zinc telluride (110) with a lead fluorobromide (001) overlayer; r²SCAN+rVV10 with HSE06 band edges; valence band offset of the film with respect to the substrate -2.15 eV; conduction band offset of the film with respect to the substrate -0.922 eV
Sr<sub>4</sub>PbTi<sub>3</sub>O<sub>12</sub> (strontium lead titanium oxide) (Cm, monoclinic); r²SCAN; volume per atom 12.6 Å³/atom